DFT results

Formula & Case & Theory & Remark & log10 γ (reaction probability per gas-phase collision with the surface, no blocking by the layer, 300 °C) \\
\hline
dissociation of Ru(acac)3* into Ru(acac)2* and acac* on Ru(0001) with 5.0 preadsorbed H atoms per nm² & 1.59 nm² cell, acac: acetylacetonate & harmonic transition-state theory on r²SCAN+rVV10//rev-vdW-DF2 & the same calculation in rev-vdW-DF2 missed its lab check on clean surfaces' barriers; the search may have missed a lower arrangement of the layer; any barrier to entering the layer is left out; DFT didn't follow the whole path; may be too fast, as any rise to the separated fragments isn't counted & 0.0 \\